Relaxed structures from a DFT study of these cases:
- an O vacancy with added NH near the interface of Al2O3 on GaN(0001)
- an O vacancy near the interface of Al2O3 on GaN(0001)

They can include metastable forms and reference structures, such as a clean host or a free molecule. Learned potentials proposed many of the starting structures, and made any amorphous part.

A periodic cell (Al52Ga75H5N76O78, charge +2), relaxed in HSE06:
286
Lattice="11.4785 0 0 -0.4415 11.47 0 -0.3313 -0.3754 23.6772" pbc="T T T"
N 0.789 10.091 0.044
N 8.733 2.462 0.117
N 2.519 4.006 0.077
N 10.946 4.79 0.122
N 7.855 5.5 0.051
N 6.533 0.176 0.238
N 0.329 1.691 0.196
N 4.744 6.267 0.172
N 6.958 8.557 0.159
N 3.9 9.367 0.187
N 1.678 7.065 0.256
N 10.039 7.835 0.294
N 9.15 10.894 0.283
Ga 5.151 1.487 0.665
Ga 2.152 2.197 0.691
Ga 7.345 3.742 0.665
Ga 4.302 4.473 0.74
Ga 2.538 10.629 0.732
Ga 8.294 0.735 0.842
Ga 10.469 3.015 0.76
Ga 1.217 5.245 0.788
Ga 9.57 6.009 0.792
Ga 6.548 6.754 0.764
Ga 3.475 7.577 0.807
Ga 0.335 8.361 0.825
Ga 5.661 9.832 0.817
Ga 10.96 11.341 0.789
Ga 8.68 9.09 0.875
N 5.18 1.444 2.667
N 2.107 2.204 2.672
N 10.498 2.976 2.721
N 7.392 3.732 2.678
N 4.301 4.492 2.712
N 1.223 5.265 2.74
N 6.526 6.789 2.733
N 2.536 10.624 2.707
N 10.95 11.378 2.74
N 8.284 0.695 2.777
N 9.609 6.018 2.752
N 3.433 7.565 2.753
N 0.35 8.332 2.768
N 8.72 9.095 2.806
N 5.644 9.858 2.762
Ga 3.429 0.936 3.335
Ga 5.638 3.216 3.325
Ga 4.76 6.272 3.349
Ga 6.506 0.187 3.36
Ga 0.351 1.699 3.353
Ga 8.726 2.486 3.364
Ga 2.545 3.975 3.352
Ga 10.939 4.75 3.379
Ga 7.839 5.499 3.353
Ga 1.669 7.043 3.385
Ga 10.055 7.804 3.381
Ga 6.955 8.569 3.396
Ga 3.866 9.357 3.363
Ga 0.792 10.113 3.393
Ga 9.178 10.886 3.391
N 6.513 0.186 5.313
N 3.417 0.939 5.299
N 0.342 1.695 5.316
N 8.736 2.473 5.324
N 5.637 3.227 5.29
N 2.534 3.984 5.315
N 10.936 4.75 5.336
N 7.843 5.519 5.309
N 4.754 6.292 5.307
N 1.657 7.043 5.337
N 10.055 7.809 5.335
N 6.962 8.59 5.342
N 3.861 9.359 5.318
N 0.777 10.109 5.34
N 9.18 10.884 5.343
Ga 5.177 1.453 5.945
Ga 7.398 3.743 5.949
Ga 4.305 4.504 5.925
Ga 6.522 6.8 5.949
Ga 3.423 7.571 5.947
Ga 11.383 -0.078 5.993
Ga 8.281 0.687 5.96
Ga 2.095 2.206 5.975
Ga 10.502 2.968 5.979
Ga 1.216 5.262 5.984
Ga 9.603 6.029 5.965
Ga 0.334 8.326 5.982
Ga 8.737 9.097 5.972
Ga 5.627 9.876 5.952
Ga 2.535 10.635 5.969
N -0.076 -0.095 7.946
N 8.292 0.669 7.91
N 5.171 1.451 7.89
N 2.093 2.201 7.934
N 10.518 2.951 7.937
N 7.411 3.74 7.895
N 4.308 4.513 7.866
N 1.212 5.255 7.948
N 9.604 6.02 7.913
N 6.537 6.815 7.89
N 3.421 7.574 7.89
N 0.339 8.315 7.93
N 8.761 9.091 7.92
N 5.631 9.884 7.894
N 2.526 10.632 7.913
Ga 8.738 2.452 8.544
Ga 5.634 3.234 8.508
Ga 4.766 6.299 8.495
Ga 6.976 8.615 8.522
Ga 3.865 9.363 8.533
Ga 6.512 0.2 8.558
Ga 3.422 0.929 8.589
Ga 0.349 1.666 8.641
Ga 2.57 3.978 8.553
Ga 10.905 4.745 8.588
Ga 7.843 5.526 8.564
Ga 1.67 7.05 8.568
Ga 10.064 7.784 8.592
Ga 0.789 10.078 8.619
Ga 9.195 10.876 8.585
N 5.628 3.261 10.425
N 4.779 6.325 10.41
N 6.983 8.674 10.445
N 6.487 0.252 10.495
N 3.396 0.929 10.536
N 8.74 2.456 10.472
N 2.599 3.98 10.505
N 7.81 5.536 10.516
N 1.68 7.026 10.524
N 10.064 7.752 10.537
N 3.852 9.386 10.452
N 9.221 10.883 10.524
N 0.344 1.635 10.627
N 10.871 4.744 10.552
N 0.802 10.013 10.574
Ga 1.217 5.224 11.017
Ga 7.387 3.723 11.059
Ga 4.371 4.565 11.091
Ga 6.505 6.878 11.077
Ga 3.472 7.591 11.083
Ga 8.766 9.113 11.107
Ga 5.617 9.93 11.08
Ga 8.276 0.679 11.176
Ga 5.144 1.53 11.173
Ga 2.119 2.221 11.219
Ga 10.47 2.932 11.159
Ga 2.537 10.615 11.211
Ga 9.527 6.023 11.289
Ga 0.333 8.231 11.261
Ga -0.511 11.27 11.314
H 8.333 0.619 12.712
O 1.087 5.025 12.84
O 6.573 7.395 12.834
O 4.791 1.947 12.934
O 7.316 3.361 12.868
O 4.783 4.79 12.92
N 3.747 7.579 12.929
O 9.079 8.948 12.922
O 5.345 10.031 12.889
O 1.837 2.458 13.048
O 10.39 3.005 13.08
O 9.03 6.133 13.135
O -0.241 10.7 13.093
O 2.558 10.806 13.089
O 0.25 7.84 13.16
H 3.002 8.117 13.365
Al 8.138 7.667 13.678
Al 5.603 3.308 13.753
Al 0.503 3.587 13.804
Al 5.315 8.402 13.827
Al 8.717 2.904 13.898
Al 4.023 6.048 13.962
Al 0.836 6.359 13.96
Al 4.162 10.917 13.956
Al 10.57 9.194 14.088
Al 1.131 11.13 14.321
Al 2.837 2.398 14.539
O 8.658 1.327 14.746
O -0.29 5.225 14.841
O 2.412 6.163 14.807
Al 9.338 5.739 14.927
O 6.97 8.622 14.855
O 5.54 0.49 15.013
O 4.116 3.604 14.995
O 4.259 9.439 14.988
O 5.091 6.854 15.085
O 9.652 7.626 15.101
O 3.059 0.729 15.193
O 0.422 0.768 15.194
O 6.661 2.982 15.22
O 8.973 4.022 15.185
O 0.711 9.606 15.23
O 9.443 10.247 15.213
Al 10.145 0.502 15.381
O 1.353 3.13 15.36
Al 7.033 1.177 15.595
O 7.534 5.951 15.65
Al 7.966 9.641 15.944
Al 6.505 7.322 16.139
Al 7.462 4.23 16.29
Al 4.515 0.841 16.505
Al 2.408 6.487 16.546
Al 0.621 1.98 16.648
Al -0.164 5.076 16.648
O 7.264 11.098 16.556
Al 4.34 3.963 16.731
Al 4.072 9.161 16.677
O 10.326 1.463 16.839
O 2.589 8.216 16.847
O 0.727 6.521 16.914
Al 0.968 9.079 16.894
O 9.721 5.825 16.961
Al 9.617 7.609 17.033
O 7.969 8.275 17.081
O 6.155 1.441 17.206
O 3.811 2.363 17.271
O 5.917 4.528 17.364
O 3.22 5.203 17.438
O 5.329 8.062 17.364
O 10.756 8.909 17.438
O 0.008 3.569 17.52
O 3.977 10.759 17.469
O 8.5 3.825 17.776
Al 9.547 2.459 18.034
Al 7.146 0.363 18.077
O 1.517 1.405 18.132
O 1.545 9.849 18.475
Al 9.054 5.36 18.703
O 8.492 1.182 18.761
Al 3.268 2.313 18.951
O 9.693 7.214 19.001
Al 5.065 7.685 19.076
Al 10.273 9.319 19.117
Al 1.529 -0.024 19.209
Al 5.881 4.641 19.188
O 5.905 10.797 19.255
O -0.634 11.032 19.312
Al 0.301 3.471 19.392
O 2.126 3.674 19.382
Al 2.925 5.317 19.388
O 4.644 6.018 19.435
O 3.739 8.819 19.441
O 8.684 10.123 19.389
Al 4.089 10.658 19.364
O 10.553 2.203 19.504
O 10.694 4.958 19.47
O 1.668 6.644 19.465
O 3.386 0.605 19.61
Al 9.858 0.508 19.688
O 4.79 3.282 19.665
O 7.523 5.205 19.709
Al 1.933 8.448 19.656
Al -0.204 6.669 19.817
Al 7.107 9.695 19.879
O 6.488 8.105 19.954
O 0.102 8.507 20.086
O 1.575 -0.282 21.142
O 0.524 3.62 21.323
O 3.039 5.139 21.313
O 3.974 10.628 21.332
O 9.314 0.638 21.422
O 6.718 2.095 21.361
Al 5.224 2.947 21.533
O 5.798 4.77 21.546
O 2.027 8.65 21.478
O 3.406 2.285 21.567
O 8.949 3.861 21.593
Al 7.591 5.131 21.637
O 10.776 6.324 21.564
Al 3.16 0.459 21.665
O 8.011 6.918 21.738
O 7.233 9.76 21.651
Al 2.229 3.641 21.848
O 4.824 7.645 21.758
O 10.026 9.264 21.76
Al 0.468 9.593 21.76
Al 8.335 2.138 21.897
Al 10.596 4.525 21.902
Al 6.624 8.07 21.886
Al 4.474 5.898 21.976
Al 3.656 9.006 21.998
Al 9.62 7.528 22.138
Al 8.76 10.48 22.134
H 6.236 -0.23 22.895
H -0.025 1.296 22.854
H 1.342 6.718 22.915
N 3.086 0.513 23.657
N 5.253 2.867 23.666
